First-principles data

1. (001) facet of monoclinic-phase HfO2, fluorinated to 7.6 bridging F per nm², surface Hf atom (bonded to 4 O and 2 F, and to Cl of the adsorbate; 1.1 Å below the adsorbate-free surface's top heavy atom) beside intact adsorbed Cl2, coverage 0.95 × 10¹⁴ cm⁻²: r²SCAN on r²SCAN+rVV10 geometries (remark: one of several forms of this termination; the surface is metastable, as it has a lower form) Bader charge of Hf (ground state) 2.64 e, Bader charge of Hf (with the core hole, counting its charge) 2.79 e
2. decomposition of adsorbed C2H6 to adsorbed C2H5 and adsorbed H on silicon-terminated HfSi(210) (indexed with b < c < a): rev-vdW-DF2 (remark: this method missed its lab check) activation barrier from the adsorbed reactant 1.08 eV, energy of the transition state relative to the gas-phase reactant 0.66 eV
3. rhombohedral LaAlO3 [R-3c, No. 167], N–H defect pair (N_O–H_i), charge 0, C1 symmetry, local vibrational mode: the highest of 2, mainly a stretch of N-H: RPBE at r²SCAN's lattice harmonic wavenumber 3457 cm-1
4. monoclinic Al7BN8 [Cm, No. 8], C incorporated on the N sublattice, ordered alloy structure, 2a position with a local environment of 1 B and 3 Al, site–neighbour distances averaging 1.83 Å: r²SCAN with HSE06 band edges (remark: a further charge may be stable; this method missed its lab check) highest stable charge 5 e
5. alpha-Al2O3, Ag incorporated on the Al sublattice, total magnetization (μB): 1 for q = -1, 0 for q = -2: HISS (remark: from an extrapolated curve; such barriers missed their lab check, and real ones can be far lower) classical capture barrier from the configuration-coordinate curves (hole capture at charge -2) 1.40 eV
6. V_O near the Si4O5N2/Si(001) interface, located in Si, interface 2 at a distance of 0.6 Å: hybrid DFT (HSE06) (remark: one site in one model; shallow levels aren't counted; a nearby site is lower; a lower state of another sort isn't counted) stable charge across the gap of Si 0.00 e
7. surface SiH3N(CH3)2 splitting into N(CH3)2 and SiH3, all adsorbed, on Co/Si-terminated CoSi(100) precovered with 3.4 CH2CHCH2 per nm², slab cell with a surface area of 1.17 nm²: harmonic transition-state theory on rev-vdW-DF2 (remark: this method missed its lab check on clean surfaces' barriers; the layer rearranges into a higher form than its reference, and a lower one may exist; only an estimate, as no saddle converged; may be too fast, as any rise to the separated fragments isn't counted) log10 of the reaction probability per collision from the gas (300 °C, if the layer doesn't block it) -12.5
8. a 5-atom Fe cluster on Mo(110), lowest form found, unreacted with the surface: RPBE (remark: the same calculation in r2SCAN+rVV10 missed its lab check) binding energy per atom against isolated adatoms (positive if bound) 0.26 eV, energy to detach one atom as an isolated adatom 0.27 eV, energy per atom relative to the bulk metal 0.24 eV, binding energy per atom against free atoms (positive if bound) 4.03 eV, energy to split into adsorbed clusters of 3 and 2 atoms 0.50 eV
9. NiSi2 [Fm-3m], Cu migration by the vacancy mechanism, on Si's site, paired with a vacancy of Si: DFT (r2SCAN) Bader charge of Cu (at the transition state) 0.17 e, magnetic moment of Cu (at the transition state) 0 μB, relaxation volume (at the transition state) -9.3 Å³, shortest Cu-Ni distance (at the transition state) 2.31 Å, shortest Cu-Si distance (at the transition state) 2.55 Å
10. bare Pd(111), surface Pd atom (bonded to H and 9 Pd; level with the adsorbate-free surface's top heavy atom; one of 2 alike) beside reacted HCl (split into Cl (on Pd) and H (on Pd)), coverage 0.95 per nm²: r²SCAN on r²SCAN+rVV10 geometries (remark: other products may be lower) Bader charge of Pd (ground state) 0.01 e, Bader charge of Pd (with the core hole, counting its charge) 0.20 e, range of the initial-state Pd 3d5/2 shifts over the like atoms (highest less lowest) 0.09 eV
11. Mo_Al near the a-Al2O3/monolayer MoS2 interface, 2.9 Å from interface 1 in a-Al2O3, coordinated by 4 O: r²SCAN+rVV10 (remark: one site in one model; not converged with the cell's size; the same calculation in HSE06 missed its lab check) transition level above valence band of monolayer MoS2 (+2/+1) 1.35 eV
12. Sn-doped Σ7 (321)[-111] symmetric tilt grain boundary of fcc Rh, substitutional solute on the Rh site, 3.7 atoms nm⁻²: r²SCAN + Landauer transport (remark: this method missed its lab check on pure metals' clean boundaries; may not be converged) specific resistance added to the clean boundary's 0.111 fΩ m², specific resistance 0.614 fΩ m², mean electron reflection probability 58.7 %, Landauer conductance per area 0.9555 ×10¹⁵ S/m²
13. tetragonal rutile SnO2, Mo incorporated on the Sn sublattice, charge +1, spin 1/2, about D2h symmetry, nucleus: Mo with 6 O at 1.94 to 1.99 Å, part of the defect and with the most spin: hybrid DFT (HSE06) (remark: transition-metal guests' couplings missed their lab check; the orbital term is left out, and may be large) isotropic ⁹⁵Mo hyperfine coupling a 64.4 MHz, axial ⁹⁵Mo hyperfine coupling b (A∥ = a + 2b) 34.4 MHz
14. unsupported 6-cation-layer ZrO2 (101) slab cleaved from the tetragonal P42/nmc phase, Gd one cation layer below the outermost, 2 Gd-for-Zr substitution and 1 missing O per 45 Å² cell, nothing adsorbed, axes of the 3.6 × 3.6 × 5.2 Å cell: r²SCAN+rVV10 (remark: not checked against measurements) mean change on doping in the bond vectors of cation layer 1 (counted from the face near the dopants) 0.53 Å, mean change on doping in the bond vectors of cation layer 2 (counted from the face near the dopants) 0.33 Å, mean change on doping in the bond vectors of cation layer 3 (counted from the face near the dopants) 0.12 Å, mean change on doping in the bond vectors of cation layer 4 (counted from the face near the dopants) 0.05 Å, mean change on doping in the bond vectors of cation layer 5 (counted from the face near the dopants) 0.02 Å, mean change on doping in the bond vectors of cation layer 6 (counted from the face near the dopants) 0.01 Å
15. Bi-doped Al(111) with 0.25 ML Bi substituted in the surface layer: RPBE (remark: the added element's arrangement is assumed) work function 3.92 eV
16. gas-phase dissociative ionization e⁻ + InMe2(NMe2) → InMe2 + NMe2⁺ (rearranged) + 2 e⁻: PBE0-D3(BJ)//ωB97X-D3(BJ) (remark: not checked against measurements) thermochemical threshold energy at 0 K 8.42 eV